First-principles data

reaction Zn(C2H5)(acac)* → Zn(acac)* + C2H5* on Ru(0001), acac: acetylacetonate; rev-vdW-DF2 (remark: this method puts whole depositions too far uphill); reaction energy (each species adsorbed separately) -0.30 eV
amorphous silicon oxyfluoride (SiOF) whose F atomic fraction is 7% (represented by Si36F8O68), one He atom, guest in the most stable position of one cell, its centre 3.01 Å from the nearest atom of the empty glass, nearest guest–host pair He–F at 3.01 Å; PBE0-D3(BJ) on r2SCAN+rVV10 geometries (remark: not checked against measurements; the glass is a bond-switching model); solution energy (from the free gas, negative if bound) -0.05 eV
a-InGaZnO (In:Ga:Zn = 4:1:1), Zn atom (bonded to 4 O; 3.67 Å from the defect) at an O vacancy (charge +2; the missing O was bonded to 3 In and 1 Ga; nearest metals Ga at 1.6 Å, In at 2.1 Å, In at 2.5 Å, In at 2.8 Å and In at 3.3 Å); HSE06 on r2SCAN geometries (remark: such values missed their lab check; a learned potential made the glass); quadrupole coupling C_Q of ⁶⁷Zn 26.0 MHz
clean (111) surface of copper, inhibitor layer of ethanethiol (bound by EtSH → C2H5S* + ½ H2), lateral cell area 1.48 nm², 0.7 molecules per square nanometre; r2SCAN+rVV10; work function 4.55 eV